| crystal | space group | system | functional | remark | result | measured |
|---|---|---|---|---|---|---|
| Cu₃VSe₄ | P4̄3m, #215 | vanadium self-interstitial | r²SCAN with HSE06 band edges | further charges may be stable | double donor level (+2/+1) above Ev 0.52 eV; double donor level (+2/+1) below Ec 1.21 eV; donor level (+1/0) above Ev 0.99 eV; donor level (+1/0) below Ec 0.74 eV; acceptor level (0/-1) above Ev 1.32 eV; acceptor level (0/-1) below Ec 0.42 eV | - |
| rock-salt BaSe | Fm-3m | interstitial H | r²SCAN+rVV10 with HSE06 band edges | - | transition level (+1/-1) above Ev 1.66 eV; transition level (+1/-1) below Ec 1.15 eV | - |
| CaMg₂Bi₂ | P3̄m1, #164 | Caᵢ defect | DFT-HSE06 | further charges may be stable | double donor level (+2/+1) above Ev 1.10 eV; double donor level (+2/+1) below Ec 0.02 eV; donor level (+1/0) above Ev 1.12 eV; donor level (+1/0) below Ec 0.00 eV | - |
| Ge₂SiS₄ | P2₁/c, #14 | Hᵢ defect | r²SCAN+rVV10 with HSE06 band edges | - | transition level (+1/-1) above Ev 1.46 eV; transition level (+1/-1) below Ec 1.58 eV | - |
| alpha-Al2O3 | R-3c | C on Al's site next to Mg on Al's site | DFT-HSE06 | C_Al–Mg_Al(-4) has rearranged away from the named sites; the host may rearrange around C_Al–Mg_Al(-4); C_Al–Mg_Al(-4) may not be converged | transition level (-2/-4) above Ev 6.45 eV; transition level (-2/-4) below Ec 1.66 eV | - |
| CuAuGa₂O₄ | P6̄m2, #187 | Ga_Cu defect | DD-RSH-CAM | further charges may be stable | donor level (+1/0) above Ev 1.39 eV; donor level (+1/0) below Ec 0.49 eV | - |
| AlN | P42/mnm | Al vacancy | DFT-HSE06 | - | triple acceptor level (-2/-3) above Ev 3.08 eV; triple acceptor level (-2/-3) below Ec 2.12 eV | - |
| Cu₂Ga₂Se₃S | C2, #5 | Hᵢ defect | DFT-HSE06 | - | transition level (+1/-1) above Ev 1.06 eV; transition level (+1/-1) below Ec 0.48 eV | - |
| ordered Zr₀.₅Ti₀.₅O₂ | P2/c, #13 | Ti_Zr defect | DFT-HSE06 | - | acceptor level (0/-1) above Ev 3.33 eV; acceptor level (0/-1) below Ec 1.42 eV | - |
| Cu₂HgSiTe₃S | Cm, #8 | F_S defect | DFT-HSE06 | - | donor level (+1/0) above Ev 0.78 eV; donor level (+1/0) below Ec 0.01 eV | - |
| Na5Pr4Si4O16F | I-4 | F on O's site, site 8g at 0.2 0.77 0.05 | r²SCAN with HSE06 band edges | 4f levels left out | transition level (+1/-1) above Ev 5.01 eV; transition level (+1/-1) below Ec 1.23 eV | - |
| Cd4SeS3 | Pmn21 | Se vacancy | DFT-HSE06 | further charges may be stable | transition level (+2/0) above Ev 1.35 eV; transition level (+2/0) below Ec 0.69 eV | - |
| AlAsO₄ | P3₁21, #152 | As_Al defect | DFT-HSE06 | further charges may be stable | transition level (+2/0) above Ev 2.57 eV; transition level (+2/0) below Ec 3.71 eV | - |
| zinc-blende GaP | F-43m | Si on Ga's site next to Si on Ga's site | DFT-HSE06 | - | double donor level (+2/+1) above Ev 1.74 eV; double donor level (+2/+1) below Ec 0.50 eV; donor level (+1/0) above Ev 1.99 eV; donor level (+1/0) below Ec 0.25 eV | - |
| β-Ga2O3 | C2/m | Fe on Ga's site next to Ge on Ga's site | DFT-HSE06 | - | double donor level (+2/+1) above Ev 0.36 eV; double donor level (+2/+1) below Ec 3.82 eV; donor level (+1/0) above Ev 3.33 eV; donor level (+1/0) below Ec 0.85 eV | - |
| MgZnSeS | P3m1, #156 | V_S defect | DFT-HSE06 | further charges may be stable | transition level (+2/0) above Ev 2.09 eV; transition level (+2/0) below Ec 0.77 eV | - |
| ordered ZnTe₀.₅S₀.₅ | Cm, #8 | V_Zn defect, 2a site at (0.23, 0, 0.75) | DFT-HSE06 | - | double acceptor level (-1/-2) above Ev 0.63 eV; double acceptor level (-1/-2) below Ec 1.47 eV | - |
| CdGaSbSe | R3m | Sb vacancy | DFT-HSE06 | further charges may be stable | transition level (+3/+1) above Ev 0.22 eV; transition level (+3/+1) below Ec 0.74 eV; transition level (+1/-1) above Ev 0.51 eV; transition level (+1/-1) below Ec 0.46 eV; transition level (-1/-3) above Ev 0.93 eV; transition level (-1/-3) below Ec 0.04 eV | - |
| GaNbO₄ | C2/m, #12 | Cl_O defect, crystallographic site 4i, (x, y, z) = (0.14, 0, 0.02) | DFT-HSE06 | further charges may be stable | donor level (+1/0) above Ev 3.93 eV; donor level (+1/0) below Ec 1.19 eV | - |
| Zn₂As₂O₇ | C2/c, #15 | Mo_As defect, Wyckoff position 8f (0.07, 0.48, 0.87) | DD-RSH-CAM | - | donor level (+1/0) above Ev 4.57 eV; donor level (+1/0) below Ec 1.84 eV; acceptor level (0/-1) above Ev 5.80 eV; acceptor level (0/-1) below Ec 0.61 eV | - |
| Sc₂TeSe₂ | Immm, #71 | Zr_Sc defect | r²SCAN+rVV10 with HSE06 band edges | - | donor level (+1/0) above Ev 1.09 eV; donor level (+1/0) below Ec 0.25 eV | - |
| wurtzite ZnSe | P6₃mc, #186 | N_Se defect | DFT-HSE06 | - | acceptor level (0/-1) above Ev 0.11 eV; acceptor level (0/-1) below Ec 2.35 eV | ZnSe (F-43m): defect level above the valence band 110 meV (for N, shallow acceptor), defect level above the valence band 112 meV (for N, acceptor, approximate, photoluminescence) |
| B2AsP | P-4m2 | P vacancy | r²SCAN with HSE06 band edges | further charges may be stable | double acceptor level (-1/-2) above Ev 1.23 eV; double acceptor level (-1/-2) below Ec 0.58 eV | - |
| Y₂Te₃ | R3̄m, #166 | V_Te defect, 6c site (0, 0, 0.22) | DD-RSH-CAM | further charges may be stable | double donor level (+2/+1) above Ev 0.93 eV; double donor level (+2/+1) below Ec 0.74 eV; donor level (+1/0) above Ev 1.48 eV; donor level (+1/0) below Ec 0.19 eV | - |
| tetragonal AgInS₂ | - | F_S defect | r²SCAN with HSE06 band edges | - | donor level (+1/0) above Ev 1.44 eV; donor level (+1/0) below Ec 0.02 eV | - |
| orthorhombic perovskite PbZrO₃ | Pbam, #55 | Pb_Zr defect | DD-RSH-CAM | - | transition level (0/-2) above Ev 2.47 eV; transition level (0/-2) below Ec 1.90 eV | - |
| tetradymite (Bi2Te2S) | R-3m | Te vacancy | r²SCAN+rVV10 with HSE06 band edges | further charges may be stable | transition level (+2/0) above Ev 0.58 eV; transition level (+2/0) below Ec 0.20 eV | - |
| CuAu-type In₀.₅Ga₀.₅As | - | Zn_Ga–Be_Ga center, ordered alloy phase | DFT-r2SCAN | at or just beyond a band edge in HSE06 | transition level (0/-2) above Ev -0.32 eV | - |
| monoclinic Ga₂S₃ | Cc, #9 | Cr_Ga defect, 4a site at (0.16, 0.4, 0.49) | DFT-HSE06 | - | donor level (+1/0) above Ev 0.28 eV; donor level (+1/0) below Ec 2.67 eV; acceptor level (0/-1) above Ev 1.37 eV; acceptor level (0/-1) below Ec 1.58 eV | - |
| hexagonal Li₃P | - | Hᵢ defect | r²SCAN with HSE06 band edges | further charges may be stable | transition level (+1/-1) above Ev 0.88 eV; transition level (+1/-1) below Ec 0.43 eV | - |
| Sr₂YAlTe₅ | Cmc2₁, #36 | V_Te defect, 4a site at (0, 0.5, 0.42) | r²SCAN+rVV10 with HSE06 band edges | further charges may be stable | transition level (+2/0) above Ev 0.75 eV; transition level (+2/0) below Ec 1.02 eV | - |
| tilasite (CaMg(AsO₄)F) | - | V_O defect, Wyckoff position 8f (0.18, 0.44, 0.92) | DFT-HSE06 | further charges may be stable | transition level (+2/0) above Ev 2.82 eV; transition level (+2/0) below Ec 3.49 eV | - |